At the RPBE level, an O(i) center in orthorhombic PdSi (Pnma, no. 62) (remark: not checked against measurements) shows a formation energy above that of the most favorable O site, at the Pd-rich extreme where the formation energy of a native defect falls to zero of 0.67 eV and a defect formation energy relative to the lowest-energy O site, with chemical potentials halfway between their extremes of 1.01 eV.